Simulation summary

Task: estimate the r2SCAN ΔSCF on r2SCAN+rVV10 geometries result for a surface Hf atom (bonded to 4 F and 4 O; 2.2 Å below the adsorbate-free surface's top heavy atom; one of 2 alike) beside intact adsorbed acetone on fluorinated monoclinic HfO2(-111), with 18.3 F per nm² (coverage 0.76 per nm²) (remark: its lab check passed, but had no case like this; the surface is metastable, as it has a lower form; its calibration, in a metal, may not carry over; a bond of the surface opens; less sure for a transition metal in a compound).
Answer: Hf 4f7/2 binding energy (referenced to the vacuum level of the adsorbate-free surface, calibrated to one measured line) 24.72 eV